Computed values

Compound	Space group	Functional	Result
BaMg4Ge3	P4/mmm	r2SCAN	mean Bader basin volume (Ba) 27.4 Å³; mean Bader basin volume (Mg) 7.6 Å³; mean Bader basin volume (Ge) 43.2 Å³
CaRhSi3	I4mm, tetragonal	r2SCAN	plasma frequency 4.38 eV; rms Fermi velocity 5.87 ×10⁵ m/s; resistivity times mean free path 15.9 ×10⁻¹⁶ Ω m²; lowest plasma frequency 4.19 eV; highest plasma frequency 4.75 eV; resistivity times mean free path along best axis 14.1 ×10⁻¹⁶ Ω m²
Pt2O2F3	C2/c, monoclinic	r2SCAN	nearest neighbours (Pt–O) 1.99 Å; nearest neighbours (Pt–F) 2.04 Å
ZrRe2	P63/mmc, hexagonal	r2SCAN	absorption of a small sphere in water (400 to 700 nm) 11 μm²/μm³; absorption of a small sphere in water (700 to 1350 nm) 3.0 μm²/μm³
CuPtF6	P-1, triclinic	r2SCAN	elastic constant (C45) -18.9 GPa; elastic constant (C46) -14.6 GPa; elastic constant (C56) 18.5 GPa
Mn2V3W(PO4)6	P1, triclinic	r2SCAN+U	net moment 0.0 μB/atom
Hf6CuSb2	P-62m	r2SCAN	colour CIELAB (L*) 76; colour CIELAB (a*) -1; colour CIELAB (b*) 2; colour CIELAB (C*) 2
Co2VSn	Fm-3m	r2SCAN	electrons per atom (filled shells, Sn 5p) 3.2; band centre from the Fermi level (filled shells, Sn 5p) -4.49 eV
Y4SiAsTe2	P2/m, monoclinic	r2SCAN+rVV10	bulk modulus 71 GPa
Ba2Pd6AuBi	R-3, rhombohedral	r2SCAN	computed band gap 0.0 eV
Cu3CoO6	Cmmm, orthorhombic	HSE06	computed least direct gap 0.83 eV
ordered Hf0.75Zr0.25C	Pm-3m, cubic	HSE06	computed band gap 0.0 eV